DFT results

| Formula | Space group | Case | Method | Remark | Isotropic hyperfine interaction with the ²⁹Si nucleus [MHz] | Anisotropic ²⁹Si hyperfine constant b (A∥ = a + 2b) [MHz] |
|---|---|---|---|---|---|---|
| 4H-carborundum | - | Os_Si defect, 4H polytype, charge -1, spin 1/2, on the hexagonal site of Si, about Cs symmetry, nucleus: Si with 4 C at 1.88 to 1.90 Å, 3.09 Å from the atom with the most spin, mean of 2 alike | r2SCAN on HSE06 geometries | the isotropic part lacks core polarization | -13.4 | -0.94 |
| diamond cubic elemental silicon | - | (Pt_Si + Te_Si) complex, charge +1, spin 1/2, about Cs symmetry, nucleus: Si with 4 Si at 2.35 to 2.37 Å, 5.97 Å from the atom with the most spin, mean of 2 alike | HSE06 hybrid DFT | the isotropic part lacks core polarization | -17.6 | -2.74 |
| beta-trisilicon tetranitride | - | Se_N defect, charge +2, spin 1/2, on the N site with 3 Si at a mean 1.73 Å, about C3h symmetry, nucleus: Si with 3 N at 1.68 to 1.69 Å and 1 Se at 2.25 Å, 2.25 Å from the atom with the most spin, mean of 3 alike | r2SCAN on HSE06 geometries | the isotropic part lacks core polarization | 8.90 | 0.51 |
| zinc-blende SiGe | - | (Ga_Si + V_Si) complex, an ordered alloy, charge 0, spin 1/2, about C1 symmetry, nucleus: Si with 4 Ge at 2.39 to 2.43 Å, 5.95 Å from the atom with the most spin | DD-PBE0 on HSE06 geometries | the isotropic part lacks core polarization | -22.3 | -5.12 |
| corundum (aluminum(III) oxide) | - | (N_O + Si_Al) complex, charge +1, spin 1/2, about C1 symmetry, nucleus: Si with 5 O at 1.77 to 1.91 Å and 1 N at 1.80 Å, part of the defect, 1.8 Å from the atom with the most spin | PBEsol on HSE06 geometries | the isotropic part lacks core polarization | 30.6 | -0.32 |
| alpha-quartz silicon(IV) oxide | P3₂21 | Re_Si defect, charge +1, spin 1, about C2 symmetry, nucleus: Si with 4 O at 1.60 to 1.66 Å, 3.21 Å from the atom with the most spin, mean of 2 alike | HSE06 hybrid DFT | the isotropic part lacks core polarization | -10.8 | -1.24 |
| HfSiO4 | I41/amd | Fe on Hf's site, charge +1, spin 7/2, about C1 symmetry, nucleus: Si with 4 O at 1.60 to 1.66 Å, 3.32 Å from the atom with the most spin | PBEsol on HSE06 geometries | not a gapped ground state in this method; the isotropic part lacks core polarization | 4.30 | -0.31 |